conversion of the ring substituent C(CH2)2 to C(CH)(CH2) in adsorbed cyclo[C(C(CH2)2)CH(O)CHC(C)CHCH] by O*, with formation of OH*, on Ru(0001) was studied in RPBE//rev-vdW-DF2 (remark: not checked against measurements), where its reaction energy relative to isolated adsorbed species, without coadsorbate interactions equals 0.97 eV.

Within r2SCAN+rVV10//rev-vdW-DF2, the surface reaction cyclo[CCCH(O)CHCHCH](ads) → cyclo[CCCCH(O)CHCH](ads) + H(ads) on Mo(321) (remark: not checked against measurements) is found to have a reaction energy relative to isolated adsorbed species, without coadsorbate interactions of -0.09 eV.

The reaction [C4H7O]* + Mo(NtBu)2(NMe2)2 → NMe2* + [C4H7O]Mo(NtBu)2(NMe2)* (Mo(NtBu)2(NMe2)2 = bis(tert-butylimido)bis(dimethylamido)molybdenum) at a full inhibitor layer of butanal (bound by butanal → C4H7O* + ½ H2; 4.0 per nm²), less one molecule per cell, on bare W(110) surface (simulation cell cross-section 1.48 nm²) was studied in rev-vdW-DF2//r2SCAN+rVV10 (remark: not checked against measurements), where its reaction energy from the separated reactants to the adsorbed products equals -0.09 eV.

Within RPBE//rev-vdW-DF2, CCCCC* → CCCC* + C* on the Al-terminated θ-CuAl2 (001) surface (remark: not checked against measurements; the surface itself rearranges) is found to have a reaction energy relative to isolated adsorbed species, without coadsorbate interactions of 0.48 eV.

the reaction Ni(dmap)2* + H* → Ni(dmap)* + Hdmap* on Ni/Si-terminated NiSi(111) (Hdmap: 1-dimethylamino-2-propanol, dmap: 1-dimethylamino-2-propoxide) was studied in r2SCAN+rVV10//rev-vdW-DF2 (remark: this method puts whole depositions too far uphill), where its reaction energy relative to isolated adsorbed species, without coadsorbate interactions equals -1.71 eV.

The reaction O-H* + Hf(OtBu)4 → O-Hf(OtBu)3* + tBuOH (Hf(OtBu)4 = tetrakis(tert-butoxo)hafnium) on amorphous WO3, OH coverage 4.1 nm⁻² (native WOx model) (simulation cell cross-section 1.46 nm²) was studied in rev-vdW-DF2//r2SCAN+rVV10 (remark: not checked against measurements; one patch of a glass that a learned potential made), where its reaction energy from the separated reactants to the adsorbed products equals -1.75 eV, its reaction energy between isolated reactants and isolated products equals -0.56 eV and its desorption energy of the gaseous by-product equals 1.19 eV.

Within optB88-vdW//r2SCAN+rVV10, the reaction O-H* + CoCp2 → O-Co(C5H5)* + CpH (CoCp2 = bis(cyclopentadienyl)cobalt) at a full inhibitor layer of (dimethylamino)trimethylsilane (bound by SiMe3(NMe2) + H* → SiC3H9* + C2H7N; 2.8 per nm²) on non-crystalline SiO2 with 4.1 surface OH groups per square nanometer (simulation cell cross-section 1.45 nm²) (remark: not checked against measurements; a spectator ligand has slipped on or left its metal; one patch of a glass that a learned potential made; the slab has a lower form) is found to have a reaction energy from the separated reactants to the adsorbed products of 2.08 eV.

Within r2SCAN+rVV10//rev-vdW-DF2, the CF3C(O)2CC(CF3)O* fragmentation step giving CC(CF3)O* + CF3C(O)O* on an Rh(211) slab (remark: not checked against measurements; the slab's lower magnetic state isn't used) is found to have a reaction energy relative to isolated adsorbed species, without coadsorbate interactions of -1.77 eV.

TiF4* + SiH3* → TiF3* + SiH3F* on C54-TiSi2(111) (Si termination) was studied in optB88-vdW//rev-vdW-DF2 (remark: this method puts whole depositions too far uphill), where its reaction energy relative to isolated adsorbed species, without coadsorbate interactions equals -0.17 eV.

the reaction SiI* → I* + Si* on Mo/Si-terminated tetragonal MoSi2(110) was studied in RPBE//rev-vdW-DF2 (remark: not checked against measurements), where its reaction energy relative to isolated adsorbed species, without coadsorbate interactions equals -0.36 eV.

Within rev-vdW-DF2//r2SCAN+rVV10, the reaction O-H* + O-BCl2* → (O)2BCl* + HCl (later ligand exchange; following O-H* + BCl3 → O-BCl2* + HCl; the grafted B is bonded to one O of the surface) on hydroxylated α-Al2O3(0001), with 15.3 bridging OH per nm² (1.37 nm² cell) (remark: not checked against measurements) is found to have a reaction energy to the separated products of 0.17 eV, a ΔE(ads. products), pre-desorption reaction energy of -0.42 eV and a desorption energy of the gaseous product of 0.59 eV.

The reaction Si-H* + PH2(tBu) → Si-PH(tBu)* + H2 (PH2(tBu) = (tert-butyl)phosphine) on Si(110), with one H on each top Si atom (1.25 nm² cell) was studied in optB88-vdW//r2SCAN+rVV10 (remark: not checked against measurements), where its reaction energy from the separated reactants to the adsorbed products equals -0.42 eV, its reaction energy between isolated reactants and isolated products equals -0.34 eV and its desorption energy of the gaseous by-product equals 0.08 eV.